Simulation summary

According to r²SCAN, KSb(PO4)2 in R-3 (at 300 K) has an upper cut-off frequency enclosing 50% of the integrated spectral thermal conductivity κ(ω) of 54 cm⁻¹ and an upper cut-off frequency enclosing 90% of the integrated spectral thermal conductivity κ(ω) of 276 cm⁻¹.
According to r²SCAN, IrPTe in P2_1/c, No. 14 (absolute temperature 600 K) has an upper cut-off frequency enclosing 50% of the integrated spectral thermal conductivity κ(ω) of 89 cm⁻¹ and an upper cut-off frequency enclosing 90% of the integrated spectral thermal conductivity κ(ω) of 132 cm⁻¹.
According to r²SCAN, ordered Ba0.25Sr0.75O in Pm-3m, No. 221 (absolute temperature 300 K) has an upper cut-off frequency enclosing 50% of the integrated spectral thermal conductivity κ(ω) of 50 cm⁻¹ and an upper cut-off frequency enclosing 90% of the integrated spectral thermal conductivity κ(ω) of 182 cm⁻¹.
At the r²SCAN+U level, Zn3CoFe8O16 in P-4m2, No. 115 (absolute temperature 600 K) shows an upper cut-off frequency enclosing 50% of the integrated spectral thermal conductivity κ(ω) of 64 cm⁻¹ and an upper cut-off frequency enclosing 90% of the integrated spectral thermal conductivity κ(ω) of 127 cm⁻¹.
According to r²SCAN+rVV10, SrAl2Se4 in Cccm, No. 66 (absolute temperature 600 K) has an upper cut-off frequency enclosing 50% of the integrated spectral thermal conductivity κ(ω) of 46 cm⁻¹ and an upper cut-off frequency enclosing 90% of the integrated spectral thermal conductivity κ(ω) of 163 cm⁻¹.
At the r²SCAN level, Cr4SnSe8 in F-43m (at 300 K) shows an upper cut-off frequency enclosing 50% of the integrated spectral thermal conductivity κ(ω) of 38 cm⁻¹ and an upper cut-off frequency enclosing 90% of the integrated spectral thermal conductivity κ(ω) of 77 cm⁻¹.
According to r²SCAN+U, Ni2FeSbO6 in R3, No. 146 (absolute temperature 600 K) has an upper cut-off frequency enclosing 50% of the integrated spectral thermal conductivity κ(ω) of 75 cm⁻¹ and an upper cut-off frequency enclosing 90% of the integrated spectral thermal conductivity κ(ω) of 194 cm⁻¹.
At the r²SCAN level, Sc2WO6 in P42/mnm (at 600 K) shows an upper cut-off frequency enclosing 50% of the integrated spectral thermal conductivity κ(ω) of 77 cm⁻¹ and an upper cut-off frequency enclosing 90% of the integrated spectral thermal conductivity κ(ω) of 244 cm⁻¹.
At the r²SCAN level, Tl2SnO3 in Pnma, No. 62 (absolute temperature 300 K) shows an upper cut-off frequency enclosing 50% of the integrated spectral thermal conductivity κ(ω) of 76 cm⁻¹ and an upper cut-off frequency enclosing 90% of the integrated spectral thermal conductivity κ(ω) of 218 cm⁻¹.
At the r²SCAN level, PON in I212121 (at 300 K) shows an upper cut-off frequency enclosing 50% of the integrated spectral thermal conductivity κ(ω) of 129 cm⁻¹ and an upper cut-off frequency enclosing 90% of the integrated spectral thermal conductivity κ(ω) of 293 cm⁻¹.
At the r²SCAN level, AgSbTeO6 in P-31c (at 300 K) shows an upper cut-off frequency enclosing 50% of the integrated spectral thermal conductivity κ(ω) of 105 cm⁻¹ and an upper cut-off frequency enclosing 90% of the integrated spectral thermal conductivity κ(ω) of 297 cm⁻¹.
According to r²SCAN, Zn2MoO4(SeO3) in P2_1, No. 4 (absolute temperature 300 K) has an upper cut-off frequency enclosing 50% of the integrated spectral thermal conductivity κ(ω) of 36 cm⁻¹ and an upper cut-off frequency enclosing 90% of the integrated spectral thermal conductivity κ(ω) of 159 cm⁻¹.
At the r²SCAN level, Pd2In3 in P-3m1, No. 164 (absolute temperature 300 K) shows an upper cut-off frequency enclosing 50% of the integrated spectral thermal conductivity κ(ω) of 44 cm⁻¹ and an upper cut-off frequency enclosing 90% of the integrated spectral thermal conductivity κ(ω) of 110 cm⁻¹.
According to r²SCAN+U, Mg2TaMoO6 in R3, No. 146 (absolute temperature 600 K) has an upper cut-off frequency enclosing 50% of the integrated spectral thermal conductivity κ(ω) of 68 cm⁻¹ and an upper cut-off frequency enclosing 90% of the integrated spectral thermal conductivity κ(ω) of 136 cm⁻¹.
At the r²SCAN level, Ba6SrZr(BO3)6 in R-3, No. 148 (absolute temperature 600 K) shows an upper cut-off frequency enclosing 50% of the integrated spectral thermal conductivity κ(ω) of 40 cm⁻¹ and an upper cut-off frequency enclosing 90% of the integrated spectral thermal conductivity κ(ω) of 128 cm⁻¹.
According to r²SCAN, CuSeO4 in C2/c (at 300 K) has an upper cut-off frequency enclosing 50% of the integrated spectral thermal conductivity κ(ω) of 49 cm⁻¹ and an upper cut-off frequency enclosing 90% of the integrated spectral thermal conductivity κ(ω) of 184 cm⁻¹.